DFT results

Q: What does PBEsol give for a neutral P-on-Ga antisite (site 2 of 2) in In3Ga3Al2P8 (P-4) (32-atom cell, from the pure elements)?
A: The formation energy is 2.43 eV.

Q: What does MS-PBEl give for ordered W₀.₅Mo₀.₅Si (110) (No. 99) (13.4 Å thick layer)?
A: The work function is 4.37 eV.

Q: What does SOGGA11 give for the neutral O interstitial in yttrium tin arsenide Y₁₀Sn₃As₃ (No. 189) (supercell size: 32 atoms, reference: pure elements) (remark: doubtful: it includes the strain energy of another functional's geometry)?
A: The formation energy is -4.71 eV.

Q: What does SevenNet-l3i5+D3(BJ) (machine-learned potential) give for Eu₂H₃Br (112̄0) (No. 164) (7.9 Å thick layer)?
A: The surface energy is 0.63 J/m².

Q: What does PBEsol give for neutral Ge on the C site in Ge₅Si₂C (No. 6) (32-site supercell)?
A: The density of states within about 0.4 eV of the Fermi level is 0.093 states/eV per atom.

Q: What does rVV10 give for Cl substituting for Te (site 3 of 3) in GeBi4STe6 (P-3m1) (1 in 18)?
A: The substitution energy is -0.69 eV.

Task: estimate the r2SCAN result for Y4BiTe2S (Imma).
Answer: density of states within about 0.4 eV of the Fermi level 0.468 states/eV per atom

Task: estimate the r2SCAN result for the (101) surface plane of HfTa₄Nb₅ intermetallic (No. 123) (9.7 Å thick layer).
Answer: work function 3.70 eV

Task: estimate the PBEsol result for HfTaSi₂C₄ (No. 156).
Answer: formation energy -0.03 eV per atom

Task: estimate the PBEsol result for Ni5Cu (P-6m2).
Answer: density of states within about 0.2 eV of the Fermi level 1.677 states/eV per atom, spin polarisation near the Fermi level -77.59 % and largest spin moment on one atom 0.655 μB

Q: What does HISS give for Bi₃TeSe₃ (010) (No. 11) (8.1 Å thick layer)?
A: The calculated smallest direct gap is 1.224 eV.

Task: estimate the r2SCAN result for the lithium thallium titanium chloride LiTl₂TiCl₆ (No. 148).
Answer: magnetic moment 0.10 μB per atom

Task: estimate the r2SCAN+SOC result for a neutral Ir vacancy in Ta7Ir (Pm-3) (32-atom cell).
Answer: density of states within about 0.4 eV of the Fermi level 0.900 states/eV per atom

Task: estimate the PBEsol result for the cesium silver iodide Cs₃Ag₂I (No. 15).
Answer: hole mass (harmonic mean over directions) 0.811 m_e

Task: estimate the r2SCAN result for the (001) surface plane of ZrBi intermetallic (No. 198) (8.6 Å thick layer).
Answer: work function 3.92 eV

Q: What does r2SCAN give for the (101) surface plane of calcium tantalum germanide CaTaGe (No. 129) (3.6 Å thick layer)?
A: The surface energy is 1.66 J/m².

Task: estimate the r2SCAN result for the potassium sodium gold phosphide KNa₂Au₃P₂ (No. 166).
Answer: volume 23.4 Å³ per atom

Task: estimate the r2SCAN result for Zr2Rh2Ag (P4/mbm).
Answer: density of states within about 0.4 eV of the Fermi level 0.640 states/eV per atom

Task: estimate the HSE06 result for the hafnium tantalum niobium carbide Hf₂TaNbC₄ (No. 166) (remark: doubtful: the average over energy may be far from the value at the Fermi level itself, and can even change the other way).
Answer: density of states within about 0.4 eV of the Fermi level 0.236 states/eV per atom

Q: What does r2SCAN give for Al5As4Sb (Cm)?
A: The lattice constant a is 13.54 Å, the lattice constant b is 4.088 Å and the lattice constant c is 10.00 Å.

Task: estimate the EV93 result for CuSnSb2 (I-42d).
Answer: density of states within about 0.4 eV of the Fermi level 0.470 states/eV per atom

Q: What does r2SCAN give for Co8Fe4SiGe3 (Pm-3m)?
A: The density of states within about 0.4 eV of the Fermi level is 0.334 states/eV per atom, the largest spin moment on one atom is 3.202 μB and the energy of mixing from Co2FeSi and Co2FeGe in the Pm-3m structure is 7.888 meV/atom.

Q: What does r2SCAN give for Bi₃Sb₂Te₂ (No. 12)?
A: The volume is 35.7 Å³ per atom.

Q: What does PBEsol give for Si₅GeC₂Sn₂ (No. 8)?
A: The energy of mixing from Si5Ge3Sn2 and Si5C3Sn2 in the Cm structure is 6.543 meV/atom.

Q: What does r2SCAN+D3(BJ)-ATM give for ordered Mg₀.₅Zn₀.₅S (001) (No. 62) (6.9 Å thick layer)?
A: The ionization energy is 6.45 eV.

Q: What does GAM give for the barium cadmium bismuth fluoride BaCdBiF (No. 129) (remark: doubtful: it includes the strain energy of another functional's geometry)?
A: The formation energy is -1.57 eV per atom.

Task: estimate the LDA result for the zirconium molybdenum telluride ZrMoTe₄ (No. 8) (remark: doubtful: it includes the strain energy of another functional's geometry).
Answer: formation energy -0.46 eV per atom

Task: estimate the r2SCAN result for Mg₃Se₂Te (No. 8).
Answer: volume 28.5 Å³ per atom

Task: estimate the HSE06 result for the (101) surface plane of Ti₃RuZn₂ intermetallic (No. 123) (8.8 Å thick layer).
Answer: density of states within about 0.2 eV of the Fermi level 0.474 states/eV per atom

Task: estimate the r2SCAN+rVV10 result for an Ir-on-Ga substitution in L21 Co₂MnGa (1 out of 8).
Answer: substitution energy 0.45 eV

Task: estimate the PBEsol result for a (10-11) film of CoPt4 (about 7 Å thick ({733} on the underlying cubic axes), with Pd for the outermost Pt).
Answer: density of states within about 0.2 eV of the Fermi level 1.461 states/eV per atom, spin polarisation near the Fermi level -17.76 % and largest spin moment on one atom 2.046 μB

Q: What does r2SCAN give for the (100) surface plane of rhodium cobalt phosphide RhCoP (No. 129) (8.8 Å thick layer)?
A: The surface energy is 2.18 J/m².